Calculated properties

| Compound | Symmetry | Case | Method | Remark | Result | experimental value |
|---|---|---|---|---|---|---|
| insoluble anhydrite (CaSO₄) | - | calcium-site yttrium (Y_{Ca}), dopant: Y, 16.7% | DFT (PBE) | - | net magnetic moment of the simulation cell (spin only) 0.926 μB; largest local magnetic moment (spin contribution) 0.545 μB | - |
| Si₂CGe(112̄0) surface | R3m, #160 | 8.4 Å thick film | DFT-LDA | - | WF 4.55 eV | - |
| WMoTe₄ | P6̄m2, #187 | tellurium-site bismuth (Bi_{Te}) (next to 3 W), site fraction 1/16 | rev-vdW-DF2 | - | lattice parameter along the a axis 3.525 Å; mean distance between the dopant and its 3 nearest neighbours 2.883 Å; volumetric strain based on volume per atom 0.101 % | - |
| In₂AlAs₃(010) surface | Imm2, #44 | 6.3 Å thick film | DFT (PBEsol) | - | average distance from each atom to its closest neighbor 2.540 Å; vertical distance between the film's topmost and bottommost nuclei 4.533 Å; minimum atomic pair distance r_min 2.504 Å | - |
| face-centered cubic Co(110) surface | - | 8.7 Å thick film | EAM (force field) | - | surface energy σ 2.58 J m⁻² | Co (Fm-3m): mean surface energy = 1.95 J/m² (solid-vapour, near melting point) |
| Hf2ZrCN2 | Imm2 | under -1% of biaxial strain in the (001) plane (on the ordered crystal's own axes) | DFT-LDA | - | lattice parameter along the a axis 3.170 Å; unit-cell edge length b 4.474 Å; c 9.681 Å | - |
| Cu₂SnS₃(010) surface | Cc, #9 | 5.7 Å thick film | DFT-LDA | doubtful | WF 5.08 eV | - |
| Al₂Cl₅F | - | two-dimensional (2D) nanosheet | PW91 | - | highest Γ-point phonon frequency of the simulation cell 531.8 1/cm | - |
| RuO2 | P42/mnm | neutral H interstitial, 24-atom cell, O-rich | DFT (PBEsol) | - | E_f -0.22 eV | - |
| HfSiO₄(110) surface | I4₁/amd, #141 | 9.4 Å thick film | DFT (PBE) | - | ionization energy 7.88 eV | - |
| Rb3Bi | P63/mmc | (0001) surface, 5.8 Å film | optB86b-vdW | - | EA 2.23 eV | - |
| InAlP2 | - | (11-20) film, about 8 Å thick ({110} on the underlying cubic axes) | HSE03 | - | theoretical Eg (direct) 2.317 eV | - |
| RbSnCl₃ | P2₁/m, #11 | - | HSE06@PBE | - | theoretical band gap 3.53 eV | - |
| TiSi2O6 | C222 | neutral Si-on-Ti antisite, 36-atom cell | DFT (PBEsol) | - | mean radial displacement of the defect's first coordination shell (positive outward) -0.162 Å; largest host-atom relaxation distance 0.243 Å | - |
| ScZr₂C₃(001) surface | I4/mmm, #139 | 6.9 Å thick film | DFT-LDA | - | average distance from each atom to its closest neighbor 2.247 Å; vertical distance between the film's topmost and bottommost nuclei 4.540 Å; minimum atomic pair distance r_min 2.224 Å | - |
| TiWGe₂Si₂(110) surface | F222, #22 | 8.2 Å thick film | DFT (PBEsol) | - | mean density of states in a window of roughly ±0.2 eV centred on EF 0.585 states/eV per atom | - |
| tetragonal NaTaO₃ | P4/mbm, #127 | - | DFT (PBEsol) | - | lattice parameter along the a axis 5.490 Å; c 3.960 Å; ρ 7.009 g/cm³; average distance from each atom to its closest neighbor 2.087 Å; average distance between Ta and its 6 nearest neighbours 1.981 Å | a = 5.508, c = 3.882 Å (tetragonal perovskite, powder, sol-gel, 50 nm crystallites, X-ray diffraction); NaTaO3 (perovskite type, Pnma): density = 7.119 g/cm³ (X-ray cell volume) |
| half-Heusler TiPtGe | F-43m | - | rSCAN | doubtful: it includes the strain energy of another functional's geometry | enthalpy of formation -0.96 eV per atom | - |
| D019 NbCo₃ | - | - | DFT (PBEsol) | - | mean density of states in a window of roughly ±0.2 eV centred on EF 0.972 states/eV per atom | - |
| In₇As₆Sb | I4̄m2, #119 | - | DFT (PBEsol) | - | second-order elastic constant C33 73.14 GPa; second-order elastic constant C44 32.78 GPa; Poisson's ratio (Voigt–Reuss–Hill average) 0.299; hardness (Vickers, empirical estimate) 3.745 GPa | - |
| Hf₂GeSi₃N₈ | Cm, #8 | - | PET-OMat-S (machine-learned potential) | - | atomic volume 10.8 Å³/atom | - |
| RuIr₅(010) surface | C2/m, #12 | 16.2 Å thick film | PET-OMat-S (machine-learned potential) | - | surface energy σ 2.85 J m⁻² | - |
| ZrPtSi | Pnma, #62 | neutral missing platinum atom (v_{Pt}), pure-element reservoirs, 24-atom supercell | PET-OMAD-S+D3(BJ) (machine-learned potential) | - | E_f 3.52 eV | - |
| TiW2 | Fmmm | (001) surface, 13.3 Å film | DFT-LDA | - | mean density of states in a window of roughly ±0.2 eV centred on EF 1.018 states/eV per atom | - |
| ZrSiTe | P4/nmm, #129 | neutral missing silicon atom (v_{Si}), pure-element reservoirs, 24-atom supercell | optB88-vdW | doubtful: it includes the strain energy of another functional's geometry | E_f 2.09 eV | - |
| Ga₂AlN₃ | P3m1, #156 | neutral missing gallium atom (v_{Ga}) (site 1 of 2), 24 atoms/cell | PW91 | - | net magnetic moment of the simulation cell (spin only) 3 μB; largest local magnetic moment (spin contribution) 0.632 μB | - |
| pyrochlore Cd₂Ta₂O₇ | - | neutral missing cadmium atom (v_{Cd}), 44 atoms/cell | DFT (PBE) | - | mean radial displacement of the defect's first coordination shell (positive outward) 0.413 Å; largest host-atom relaxation distance 0.415 Å | - |
| W₂SSe₃ | P2₁/m, #11 | two-dimensional (2D) nanosheet, 2 ML | PBE+D3(BJ) | doubtful | hole effective mass (harmonic mean over directions) 1.192 mₑ | - |
| ZrSnSe₄(110) surface | Imma, #74 | 10.9 Å thick film | MS2 | doubtful: it includes the strain energy of another functional's geometry | surface energy σ 0.28 J m⁻² | - |
| beta-FeB | Pnma | (001) surface, 4.0 Å film | DFT (PBEsol) | - | mean density of states in a window of roughly ±0.2 eV centred on EF 0.411 states/eV per atom; spin polarization P close to the Fermi level -41.76 %; largest local magnetic moment (spin contribution) 2.292 μB | - |
| MoRu | P-6m2 | neutral Mo vacancy, under +1.6% of biaxial strain in the (0001) plane, 36-atom cell, Mo-rich | DFT (PBEsol) | - | E_f 2.82 eV | - |
| SnPtS₃Se | Pm, #6 | two-dimensional (2D) nanosheet, 1L | DFT-LDA | - | effective mass of electrons 0.49 mₑ | - |